DFT results

According to DFT (r2SCAN), ZnCu2Zr2 (space group P4/mbm, No. 127) has an E_f of -0.19 eV atom⁻¹.
At the r2SCAN+rVV10 level, MoWSe3S (space group P3m1, No. 156) shows an effective mass of holes in the a–b plane of 0.87 m_0 and a m_h* (∥ c) of 7.2 m_0.
According to DFT (r2SCAN), Ir2Mg3H12 (space group Cm, No. 8) has a number of 5d electrons per iridium atom in filled states of 8.2, an occupied Ir 5d band center relative to the valence band maximum of -1.82 eV, a number of 1s electrons per hydrogen atom in filled states of 1.3 and an occupied H 1s band center relative to the valence band maximum of -2.91 eV.
At the r2SCAN+U level, Pu3CsO9 (space group P-1, No. 2) shows a number of 5p electrons per cesium atom in filled states of 5.9, an occupied Cs 5p band center relative to the valence band maximum of -7.35 eV, a number of 6d electrons per plutonium atom in filled states of 1.5, an occupied Pu 6d band center relative to the valence band maximum of -3.89 eV, a number of 5f electrons per plutonium atom in filled states of 4.8 and an occupied Pu 5f band center relative to the valence band maximum of -2.01 eV.
According to r2SCAN+rVV10, Pu2PaTl3Se6 (space group C2/m, No. 12) has a Se 4p partial density of states at the Fermi level per eV per Se atom of 0.022.
At the DFT (r2SCAN) level, Mg3Ga9Al2 (space group Immm) shows a distance between nearest gallium atoms of 2.57 Å, a minimum Ga–Al interatomic distance of 2.70 Å and a minimum Mg–Ga interatomic distance of 2.96 Å.
According to DFT (r2SCAN), In3ZrY12 (space group P4/mmm, No. 123) has a μ_0M_s of 0.079 T and a spin polarization P at the Fermi energy of 55 %.
According to DFT (r2SCAN), Zr5Sn3N (space group P63/mcm) has an optical reflectivity R at 450 nm of 47 %, an optical reflectivity R at 550 nm of 47 %, an optical reflectivity R at 633 nm of 48 % and an optical reflectivity R at 650 nm of 49 %.